Simulation summary

With rev-vdW-DF2, we obtain for Al(CH2CHCH2)I adsorbed on the Al/Ni termination of NiAl(110) a shortest bond from adsorbate Al to surface Ni of 2.37 Å, a shortest bond from adsorbate Al to surface Al of 2.85 Å, a shortest bond from adsorbate C to surface Al of 2.45 Å, a shortest bond from adsorbate I to surface Al of 3.19 Å, a longest C-C bond length within the adsorbate of 1.45 Å and a Al-C bond length within the adsorbate of 2.05 Å.